DFT results

At the PET-OMAD-S (machine-learned potential) level, the yttrium scandium nitride YSc2N3 (space group P-3m1, no. 164) (pressure: 12 GPa) shows an average volume per atom of 11.5 Å³ per atom.